Computed values

compound, space group, case, method, result
Ba2LaTaO6, C2/m, -, r2SCAN meta-GGA, lattice parameter a 10.53 Å; lattice parameter b 6.094 Å; c lattice constant 6.169 Å; lattice parameter β (conventional cell) 125.1 deg
KBiSeTe, R3m, "P_Se center, 1 in 7", r2SCAN meta-GGA, lattice parameter a 4.394 Å; c lattice constant 24.11 Å; avg. dopant–NN distance (6 neighbors) 3.083 Å; volumetric strain based on volume per atom -0.527 %
Ca3Cu2Zn2P4, P-3m1, "Sb_P center (3-fold site), 1 in 12", r2SCAN meta-GGA, lattice parameter a 4.056 Å; c lattice constant 14.76 Å; avg. dopant–NN distance (3 neighbors) 2.517 Å; volumetric strain based on volume per atom 2.725 %
Pt4Ni3, R3, -, GGA-PBEsol, lattice parameter a 7.028 Å; c lattice constant 6.501 Å
SrTl2P2, C2/m, -, r2SCAN meta-GGA, lattice parameter a 7.331 Å; lattice parameter b 4.233 Å; c lattice constant 9.326 Å; mass per unit volume 6.639 g/cc; mean nearest-neighbor separation 2.788 Å; average distance d_avg from P to the 3 nearest atoms 2.711 Å
Cu2Ga2S3Te, C2, "Sb substituting for S (site 1 of 2), 1 in 12", r2SCAN meta-GGA, lattice parameter a 12.35 Å; lattice parameter b 5.491 Å; c lattice constant 5.533 Å; avg. dopant–NN distance (4 neighbors) 2.540 Å; volumetric strain based on volume per atom 2.364 %
Ti4CuGaN2, P-6m2, -, r2SCAN meta-GGA, lattice parameter a 2.983 Å; c lattice constant 13.12 Å
Nb2IrPdSi2, Pmc21, "As substituting for Si (site 1 of 2), 1 in 8", r2SCAN meta-GGA, lattice parameter a 3.798 Å; lattice parameter b 7.365 Å; c lattice constant 6.442 Å; avg. dopant–NN distance (9 neighbors) 2.625 Å; volumetric strain based on volume per atom 0.739 %
WPd3Cu2, P4/mmm, "Cr substituting for W, 1 in 4", r2SCAN meta-GGA, lattice parameter a 2.775 Å; c lattice constant 10.73 Å; avg. dopant–NN distance (12 neighbors) 2.738 Å; volumetric strain based on volume per atom -0.471 %
Sc3Cu4Sn2, P31m, -, r2SCAN meta-GGA, lattice parameter a 6.661 Å; c lattice constant 4.169 Å
Sr3SeTe2, C2/m, "P substituting for Se, 1 in 5", r2SCAN meta-GGA, lattice parameter a 8.070 Å; lattice parameter b 13.86 Å; c lattice constant 4.658 Å; avg. dopant–NN distance (6 neighbors) 3.217 Å; volumetric strain based on volume per atom -0.035 %
Ir7Co, Fm-3m, "Rh substituting for Co, 1 in 4", r2SCAN meta-GGA, lattice parameter a 7.649 Å; avg. dopant–NN distance (12 neighbors) 2.719 Å; volumetric strain based on volume per atom 0.278 %